formula & space group & method & remark & mean electron mass [electron masses] \\
\hline
LiAgIn$_{2}$Se$_{4}$ & I$\bar{4}$ & HSE12s & - & 0.18 \\
LiScSnPbO$_{6}$ & R3 & r²SCAN+rVV10 & - & 0.45 \\
CdHgZnSe$_{3}$ & Cm & r²SCAN & - & 0.06 \\
CdMgZnS$_{3}$ & Cc & r²SCAN+D3(BJ)-ATM & - & 0.22 \\
NaGaSnS$_{4}$ & I$\bar{4}$ & HSE06 & - & 0.39 \\
Ba2SeH2 & I4/mmm & AM05 & - & 0.46 \\
InAl3P3Sb & R3m & HSE06 & - & 0.33 \\
Cd$_{2}$HgZnTe$_{4}$ & Pmm2 & r²SCAN+rVV10 & - & 0.07 \\
Li$_{2}$Al$_{2}$Se$_{3}$Te & C2 & PBEsol & - & 0.35 \\
CuYTe$_{2}$ & R3m & HSE06+D3(BJ) & - & 0.75 \\
Sr2SnS4 & P21/m & HSE06 & - & 0.40 \\
CsScS$_{2}$ & C2/c & r²SCAN+SOC & - & 1.46 \\
CaAl4As4Se & R3m & TASK & - & 0.40 \\
BAl$_{6}$P$_{6}$As & R3m & LDA & - & 0.22 \\
GaAl$_{2}$B$_{2}$N$_{5}$ & Imm2 & revTPSS & - & 0.41 \\
Mg2ZnS2Se & Cmc21 & HSE06 & - & 0.22 \\
Cs$_{2}$ScInBr$_{6}$ & R$\bar{3}$ & optPBE-vdW & doubtful & 1.30 \\
LiTiNO & P$\bar{6}$m2 & LDA & doubtful & 0.71 \\
Mg$_{2}$SnSe$_{4}$ & I$\bar{4}$2m & HSE06 & - & 0.27 \\
Sr2LiO2Br & R-3m & SG4 & - & 0.43 \\
Ba$_{2}$SrAs$_{2}$ & P$\bar{3}$m1 & N12 & doubtful: the gap is so narrow that the bands may be inverted & 0.35 \\
Pt$_{4}$S$_{7}$Te & R3m & LDA & - & 0.56 \\
ScAsS$_{4}$ & P$\bar{1}$ & rVV10 & - & 0.83 \\
GaVO$_{4}$ (gallium vanadate) & Fd$\bar{3}$m & AK13 & - & 4.29 \\
K$_{2}$NaTa$_{3}$O$_{9}$ & P$\bar{3}$m1 & HISS+SOC & - & 0.41 \\
Na$_{2}$ZnO$_{2}$ & I4/mmm & PBEsol & - & 0.49 \\
Pb$_{3}$S$_{2}$Se & P$\bar{3}$m1 & r²SCAN & doubtful & 0.16 \\
Ba$_{3}$SeO$_{6}$ & R$\bar{3}$ & LDA & - & 0.59 \\
Mg$_{7}$HgO$_{8}$ & Cmmm & EV93 & - & 0.35 \\
HfZr$_{2}$O$_{6}$ & Cm & r²SCAN+rVV10 & - & 1.16 \\
GaAl$_{5}$Sb$_{3}$As$_{3}$ & P3m1 & mBEEF & - & 0.09 \\
SrNa$_{2}$SiTe$_{4}$ & I$\bar{4}$2m & r²SCAN & - & 0.39 \\